According to r²SCAN, CuAm2(SO4)2(TeO3)2 (#2) has a volume of 14 Å³/atom. According to r²SCAN, Na2SrThF8 (#119) has a volume of 15 Å³/atom. At the r²SCAN level, CsZnTiOF5 (Imma) shows a volume of 15 Å³/atom. According to r2SCAN+U, BaCoNbO5 (#15) has a volume of 14 Å³/atom.